First-principles data

Compound  System  Method  Remark  Workfunction [eV]
SSeTa  two-dimensional structure  DFT-PBEsol  doubtful  5.5
Nb2SSe3  two-dimensional structure, +0.75% biaxial strain in its plane  DFT-PBE  doubtful  5.7
TaMoSe4 (tantalum molybdenum selenide)  two-dimensional structure, +1% uniaxial strain in its plane, at right angles to a shortest lattice vector  DFT (LDA)  -  5.7
AgC12 (silver carbide)  two-dimensional structure  DFT-PBEsol  doubtful  4.2
TiSnPTe2  sheet  rev-vdW-DF2  -  4.3
FeCl2 (iron(II) chloride)  two-dimensional structure, on the lattice of MgCl2  DFT-PBEsol  -  5.4
BrInPTa  two-dimensional structure, on the lattice of TaInPI  DFT-PBE  doubtful  3.7
ZrCl (zirconium(I) chloride)  two-dimensional structure, -0.8% biaxial strain in its plane  DFT-r2SCAN  -  3.8
AsFe2I  two-dimensional structure, +1% uniaxial strain in its plane, at right angles to a shortest lattice vector  DFT-HSE06  doubtful: this k-mesh is coarse for a metal  5.3
ZrSnSe4 (zirconium tin selenide)  two-dimensional structure, -0.5% uniaxial strain along a shortest lattice vector  WC  -  5.9
MoReSe4 (molybdenum rhenium selenide)  two-dimensional structure, +1.6% uniaxial strain in its plane, at right angles to a shortest lattice vector, other dimensions held  DFT-r2SCAN  -  4.5
VSnSe4 (vanadium tin selenide)  two-dimensional structure, -0.75% biaxial strain in its plane  optB86b-vdW  -  5.6
CuSnO2  sheet, +0.75% biaxial strain in its plane  DFT-PBE  doubtful  5.2
HfS2Se2Sn  two-dimensional structure, +1% uniaxial strain along a shortest lattice vector  DFT-PBEsol  doubtful  5.9
SeTeV  two-dimensional structure  DFT-PBEsol  doubtful  4.9
SSeZr  two-dimensional structure, on the lattice of MoSSe  HSEsol  doubtful: this k-mesh is coarse for a metal  5.6